Computed values

Q: What does r²SCAN+D3(BJ)-ATM give for triclinic Zn2SnSiAs2P2 [P1, triclinic]?
A: The formation enthalpy is -0.3 eV atom⁻¹.

Q: What does r²SCAN+SOC give for TaWNb2C4 [P3m1]?
A: The formation enthalpy is -0.2 eV atom⁻¹.

Task: estimate the HSE06 hybrid DFT result for tetragonal BaCo2Sb2 [I4/mmm, tetragonal] (remark: doubtful: it relaxed to a cell whose proportions differ from the given one's by over 8%).
Answer: magnetization M 0.8 μ_B/atom

Q: What does DFT (PBEsol) give for Pt3Si2 [R-3m]?
A: The DOS within ~0.2 eV of EF is 0.521 states/eV per atom, the G_Hill is 38.82 GPa, the Young's modulus (Voigt–Reuss–Hill average) is 109.1 GPa, the single-crystal elastic constant C11 is 273.4 GPa, the single-crystal elastic constant C12 is 205.2 GPa and the single-crystal elastic constant C13 is 123.6 GPa.

Q: What does r2SCAN meta-GGA give for tetragonal HfTa5Sn2 [P-4m2, tetragonal]?
A: The V/N is 19 Å³/atom.

Q: What does vdW-DF2 give for hexagonal SrCu3Si2 [P6/mmm, hexagonal]?
A: The V/N is 18 Å³/atom.

Task: estimate the DFT (PBEsol) result for orthorhombic Hf3ZrTi2Au3Cu3 [Cmm2, orthorhombic] (ε_[001] = +1.2%, uniaxial).
Answer: DOS within ~0.4 eV of EF 0.546 states/eV per atom, energy difference ΔE with respect to the unstrained lattice 0.863 meV atom⁻¹ and longitudinal stress in uniaxial tension (+) or compression (−) 1.360 GPa

Q: What does r2SCAN meta-GGA give for triclinic Na5LiCl3Br3 [P1, triclinic]?
A: The V/N is 30 Å³/atom.

Task: estimate the PET-OMAD-S+D3(BJ) (machine-learned potential) result for TeS2 [R-3m] (-3% biaxial strain in the (0001) plane, other dimensions held) (remark: doubtful: it relaxed to a cell whose proportions differ from the given one's by over 8%).
Answer: lowest zone-center optical phonon frequency (negative if imaginary) 127.8 cm^-1

Q: What does DFT (PBEsol) give for LiAs3O8 [C2/m] (remark: without LO-TO splitting)?
A: The maximum zone-center phonon frequency (no LO-TO splitting) is 979 cm^-1.

Task: estimate the PET-MAD-S 1.6 (machine-learned potential) result for cubic YPdAu4 [F-43m, cubic].
Answer: G_Hill 38.18 GPa, Young's modulus (Voigt–Reuss–Hill average) 104.4 GPa, single-crystal elastic constant C11 173.8 GPa, single-crystal elastic constant C12 110.4 GPa, single-crystal elastic constant C44 43.24 GPa and Poisson's ratio (Voigt–Reuss–Hill average) 0.368

Q: What does r2SCAN meta-GGA give for tetragonal BaZn2AgGe [I4mm, tetragonal]?
A: The V/N is 22 Å³/atom.